DFT results

BiPd2Te3 (P21)
functional: DFT (r2SCAN)
bulk modulus: 74 GPa

M-LiTa3O8
functional: DFT (r2SCAN)
bulk modulus: 120 GPa

MgMnO(PO4) (Cc, No. 9)
functional: r2SCAN+U
bulk modulus: 118 GPa

Ca7BeMo8O32 (P1, No. 1)
functional: DFT (r2SCAN)
bulk modulus: 73 GPa